Relaxed structures from a DFT study of a kink in the close-packed steps (A and B in turn) on the (0001) surface of Ti (P63/mmc); unreconstructed, from the vicinal (-1 3 -2 18) surface with kinks 7.2 Å apart and terraces 9.0 Å wide

They can include metastable forms, forms that only their symmetry keeps from distorting, and reference structures, such as a clean host or a free molecule. Many lattices were held, and may come from another functional.

A slab (38 Ti atoms), relaxed in PBEsol:
38
Lattice="2.8997 0 0 1.4499 18.168 0 0 0 23.5" pbc="T T F"
Ti 2.175 9.518 6.208
Ti 2.175 1.08 6.282
Ti 0.725 3.38 6.748
Ti 3.625 11.921 6.713
Ti 2.175 14.574 7.301
Ti 2.175 6.026 7.352
Ti 3.625 17.026 7.956
Ti 0.725 8.355 8.108
Ti 0.725 1.256 8.536
Ti 2.175 10.807 8.671
Ti 2.175 3.782 9.014
Ti 3.625 13.227 9.17
Ti 0.725 6.127 9.718
Ti 2.175 15.641 9.86
Ti 2.175 8.566 10.501
Ti 3.625 18.008 10.567
Ti 3.625 11.05 11.111
Ti 0.725 2.34 11.16
Ti 2.175 13.436 11.72
Ti 2.175 4.732 11.78
Ti 3.625 15.828 12.34
Ti 0.725 7.118 12.389
Ti 0.725 0.16 12.933
Ti 2.175 9.602 12.999
Ti 2.175 2.527 13.64
Ti 3.625 12.041 13.782
Ti 0.725 4.941 14.33
Ti 2.175 14.386 14.486
Ti 2.175 7.361 14.829
Ti 3.625 16.912 14.964
Ti 3.625 9.813 15.392
Ti 0.725 1.142 15.544
Ti 2.175 12.142 16.148
Ti 2.175 3.594 16.199
Ti 0.725 6.246 16.787
Ti 3.625 14.788 16.752
Ti 2.175 17.088 17.218
Ti 2.175 8.65 17.292

A slab (98 Ti atoms), relaxed in PBEsol:
98
Lattice="7.6719 0 0 -3.288 17.6906 0 0 0 23.9" pbc="T T F"
Ti 3.848 17.523 6.23
Ti -0.579 8.976 6.316
Ti 4.453 0.838 6.395
Ti 4.466 9.826 6.513
Ti 1.661 1.679 6.675
Ti 6.607 2.516 6.811
Ti 1.599 10.854 6.785
Ti -1.122 11.675 6.87
Ti 3.829 3.517 7.027
Ti 3.804 12.671 7.153
Ti 1.076 4.511 7.252
Ti 1.096 13.642 7.346
Ti 6.058 5.535 7.447
Ti -1.699 14.626 7.543
Ti 3.324 6.438 7.665
Ti 3.29 15.534 7.968
Ti 0.552 7.339 8.095
Ti 0.517 16.475 8.098
Ti 5.505 8.174 8.317
Ti -2.242 17.317 8.329
Ti 2.789 9.144 8.469
Ti 6.016 0.526 8.586
Ti -0.02 10.042 8.739
Ti 3.34 1.468 8.77
Ti 0.581 2.476 8.999
Ti 4.884 10.995 8.954
Ti 5.512 3.421 9.144
Ti 2.184 11.961 9.214
Ti -0.571 12.84 9.319
Ti 2.714 4.341 9.39
Ti 4.406 13.705 9.637
Ti -0.022 5.19 9.685
Ti 4.935 6.047 9.938
Ti 1.592 14.647 9.898
Ti -1.112 15.529 10.135
Ti 2.268 7.022 10.183
Ti 3.849 16.439 10.54
Ti -0.514 7.904 10.583
Ti 1.079 17.297 10.723
Ti 4.403 8.823 10.823
Ti 1.631 0.575 10.932
Ti 1.689 9.766 11.056
Ti 6.523 1.541 11.17
Ti -1.091 10.727 11.29
Ti 3.848 2.469 11.393
Ti 3.807 11.623 11.544
Ti 1.126 3.378 11.655
Ti 1.071 12.513 11.784
Ti 6.042 4.258 11.884
Ti -1.658 13.433 12.016
Ti 3.313 5.178 12.116
Ti 3.258 14.312 12.245
Ti 0.576 6.068 12.356
Ti 0.536 15.222 12.507
Ti 5.475 6.963 12.61
Ti -2.139 16.15 12.73
Ti 2.695 7.924 12.844
Ti 2.753 17.116 12.968
Ti -0.019 8.868 13.077
Ti 3.305 0.393 13.177
Ti 4.898 9.786 13.317
Ti 0.535 1.251 13.36
Ti 2.116 10.668 13.717
Ti 5.496 2.161 13.765
Ti 2.792 3.043 14.002
Ti -0.552 11.644 13.962
Ti 4.406 12.501 14.215
Ti -0.022 3.986 14.263
Ti 1.67 13.35 14.51
Ti 4.955 4.851 14.581
Ti 2.2 5.729 14.686
Ti -1.128 14.269 14.756
Ti -0.5 6.696 14.946
Ti 3.803 15.215 14.901
Ti 1.044 16.223 15.13
Ti 4.404 7.649 15.161
Ti -1.632 17.165 15.314
Ti 1.594 8.547 15.431
Ti 6.626 0.374 15.571
Ti -1.122 9.517 15.583
Ti 3.867 1.216 15.802
Ti 3.832 10.352 15.805
Ti 1.094 2.157 15.932
Ti 1.06 11.253 16.235
Ti 6.083 3.065 16.357
Ti -1.674 12.156 16.453
Ti 3.288 4.048 16.554
Ti 3.308 13.18 16.648
Ti 0.58 5.02 16.747
Ti 0.554 14.174 16.873
Ti 5.506 6.015 17.03
Ti 2.785 6.837 17.115
Ti -2.223 15.175 17.089
Ti 2.723 16.011 17.225
Ti -0.082 7.864 17.387
Ti -0.069 16.852 17.505
Ti 4.963 8.715 17.584
Ti 0.536 0.167 17.67

A slab (28 Ti atoms), relaxed in PBEsol:
28
Lattice="2.8997 0 0 1.4499 18.168 0 0 0 20.4" pbc="T T F"
Ti 1.45 7.271 6.29
Ti 1.45 15.483 6.34
Ti 2.9 9.544 6.842
Ti 2.9 17.886 6.757
Ti 2.9 2.417 7.187
Ti 1.45 12.158 7.434
Ti 1.45 4.996 7.831
Ti 2.9 14.461 8.292
Ti 2.9 7.346 8.552
Ti 1.45 16.877 8.787
Ti 1.45 1.141 9.1
Ti 1.45 9.879 9.1
Ti 2.9 3.579 9.632
Ti 2.9 12.245 9.792
Ti 1.45 5.923 10.608
Ti 1.45 14.589 10.768
Ti 2.9 8.288 11.3
Ti 2.9 17.027 11.3
Ti 2.9 1.291 11.613
Ti 1.45 10.822 11.848
Ti 1.45 3.707 12.108
Ti 2.9 13.172 12.569
Ti 2.9 6.01 12.966
Ti 1.45 15.751 13.213
Ti 1.45 0.282 13.643
Ti 1.45 8.624 13.558
Ti 2.9 2.685 14.06
Ti 2.9 10.897 14.11

A slab (74 Ti atoms), relaxed in PBEsol:
74
Lattice="7.6719 0 0 -3.288 17.6906 0 0 0 20.9" pbc="T T F"
Ti 6.071 5.348 6.208
Ti 3.386 6.435 6.349
Ti -1.788 14.612 6.492
Ti 3.309 15.317 6.516
Ti 0.579 7.133 6.717
Ti 0.491 16.397 6.716
Ti -2.235 17.236 6.737
Ti 5.544 8 6.839
Ti 2.742 9.07 7.086
Ti 6.067 0.402 7.157
Ti 3.272 1.325 7.326
Ti 0.001 10.038 7.293
Ti 0.475 2.496 7.409
Ti 5.005 11.047 7.429
Ti 2.205 11.927 7.622
Ti 5.483 3.339 7.886
Ti 2.655 4.367 7.976
Ti -0.464 12.824 8.009
Ti 4.281 13.618 8.338
Ti -0.147 5.162 8.397
Ti 1.663 14.701 8.512
Ti 4.873 5.978 8.578
Ti 2.257 6.979 8.757
Ti -0.977 15.766 8.799
Ti 3.979 16.36 8.929
Ti -0.5 8.027 9.036
Ti 1.511 0.686 9.24
Ti 4.462 8.925 9.152
Ti 1.204 17.425 9.199
Ti 1.612 9.855 9.441
Ti 6.611 1.532 9.547
Ti 3.724 2.516 9.741
Ti -1.132 10.777 9.691
Ti 3.82 11.507 9.873
Ti 1.077 3.339 9.978
Ti 1.232 12.575 10.158
Ti -1.559 13.532 10.397
Ti 5.943 4.159 10.503
Ti 3.152 5.116 10.742
Ti 3.307 14.352 10.922
Ti 0.564 6.184 11.027
Ti 5.516 6.914 11.209
Ti 0.66 15.175 11.159
Ti -2.227 16.159 11.353
Ti 2.772 7.836 11.459
Ti 3.18 0.266 11.701
Ti -0.078 8.765 11.748
Ti 2.873 17.005 11.66
Ti 4.884 9.664 11.864
Ti 0.405 1.331 11.971
Ti 5.361 1.924 12.101
Ti 2.127 10.711 12.143
Ti -0.489 11.713 12.322
Ti 2.721 2.99 12.388
Ti 4.531 12.529 12.503
Ti 0.103 4.072 12.562
Ti 4.848 4.867 12.891
Ti 1.729 13.324 12.924
Ti -1.099 14.351 13.014
Ti 2.179 5.763 13.278
Ti -0.621 6.644 13.471
Ti 3.909 15.195 13.491
Ti 4.383 7.652 13.607
Ti 1.112 16.366 13.574
Ti -1.683 17.288 13.743
Ti 1.642 8.621 13.814
Ti -1.16 9.691 14.061
Ti 6.619 0.455 14.163
Ti 3.893 1.294 14.184
Ti 3.805 10.557 14.183
Ti 1.075 2.374 14.384
Ti 6.172 3.079 14.408
Ti 0.998 11.255 14.551
Ti -1.687 12.343 14.692
